DFT results

Sn on Ga's site next to a vacancy of O in InGaZnO4 [P2/m] (Ga and Zn ordered in rows, charge +1, on the O site with 2 Ga at 1.88 to 2.15 Å and 2 Zn at 1.97 Å) was studied in DFT-r2SCAN (remark: such values missed their lab check, which had only other elements), where its initial-state Zn 2p core-level binding-energy shift relative to the perfect crystal, averaged over 2 atoms 2.4 Å from the defect center equals 1.21 eV, its Ga 2p binding energy shift relative to defect-free bulk in the initial-state approximation (single atom 2.7 Å from the defect centre) equals 0.66 eV and its initial-state Ga 2p core-level binding-energy shift relative to the perfect crystal, averaged over 2 atoms 3.5 Å from the defect center equals 0.30 eV.